Computed values

[G₀W₀@r²SCAN (with r²SCAN's spin-orbit coupling added)] wurtzite indium(III) phosphide (P6_3mc): smallest direct bandgap in single-shot GW (G₀W₀) with spin–orbit effects = 1.50 eV, theoretical difference between the direct and fundamental band gaps (G0W0+SOC) = 0.00 eV
[G₀W₀@r²SCAN] vanadium(V) oxide (P6/mmm): smallest direct bandgap in single-shot GW (G₀W₀) with spin–orbit effects = 1.54 eV, theoretical difference between the direct and fundamental band gaps (G0W0+SOC) = 0.57 eV
[G₀W₀@r²SCAN (with r²SCAN's spin-orbit coupling added)] tin(IV) pyrophosphate (P2_1/c): smallest direct bandgap in single-shot GW (G₀W₀) with spin–orbit effects = 7.88 eV, theoretical difference between the direct and fundamental band gaps (G0W0+SOC) = 0.00 eV
[G₀W₀@r²SCAN (with r²SCAN's spin-orbit coupling added)] beta-cristobalite-type germania (I-42d): smallest direct bandgap in single-shot GW (G₀W₀) with spin–orbit effects = 7.49 eV, theoretical difference between the direct and fundamental band gaps (G0W0+SOC) = 0.20 eV
[G₀W₀@r²SCAN] KBC5 (Pmm2): smallest direct bandgap in single-shot GW (G₀W₀) with spin–orbit effects = 0.26 eV, theoretical difference between the direct and fundamental band gaps (G0W0+SOC) = 0.00 eV
[G₀W₀@r²SCAN (with r²SCAN's spin-orbit coupling added)] lead metaniobate (C2/c): smallest direct bandgap in single-shot GW (G₀W₀) with spin–orbit effects = 4.44 eV, theoretical difference between the direct and fundamental band gaps (G0W0+SOC) = 0.02 eV
[G₀W₀@r²SCAN (with r²SCAN's spin-orbit coupling added)] thortveitite-type indium disilicate: smallest direct bandgap in single-shot GW (G₀W₀) with spin–orbit effects = 5.81 eV, theoretical difference between the direct and fundamental band gaps (G0W0+SOC) = 0.06 eV
[G₀W₀@r²SCAN (with r²SCAN's spin-orbit coupling added)] tetragonal zircon BiVO4 (I41/amd): smallest direct bandgap in single-shot GW (G₀W₀) with spin–orbit effects = 3.95 eV, theoretical difference between the direct and fundamental band gaps (G0W0+SOC) = 0.00 eV